Simulation summary

ordered Ga0.875Al0.125P0.75Sb0.25 (Pm), neutral Sb_Ga defect (site 6 of 7), simulation box of 32 atoms by DFT-PBEsol → computed highest occupied to lowest unoccupied eigenvalue gap 0.108 eV
Hg5In2Te8 (I-4m2), neutral Hg interstitial, 30-atom cell by DFT-PBEsol → computed highest occupied to lowest unoccupied eigenvalue gap 0.000 eV
ordered InP0.75As0.25 (P1), Sn_In defect (site 1 of 4), 1 out of 16 by DFT (LDA) → computed highest occupied to lowest unoccupied eigenvalue gap 0.000 eV
ordered Sn0.25Si0.75 (P3m1), neutral Si_Sn defect, simulation box of 36 atoms by DFT-PBE → computed highest occupied to lowest unoccupied eigenvalue gap 0.115 eV
LaPtSb (F-43m), neutral La vacancy, 24-atom cell by DFT-PBE → computed highest occupied to lowest unoccupied eigenvalue gap 0.000 eV
ordered Ga0.8Al0.2Sb (Cm), neutral H_i defect, simulation box of 30 atoms by DFT-PBE → computed highest occupied to lowest unoccupied eigenvalue gap 0.000 eV
MoSSe (P-6m2), As_Se defect (site 2 of 2), 1 out of 12 by DFT (LDA) → computed highest occupied to lowest unoccupied eigenvalue gap 0.000 eV
ordered GaTe0.5Se0.5 (P3m1), Ge_Ga defect (site 4 of 4), 1 out of 16 by PBE0 (remark: doubtful: the step to a band edge, which was taken from another method's bands, may not hold here) → computed highest occupied to lowest unoccupied eigenvalue gap 0.000 eV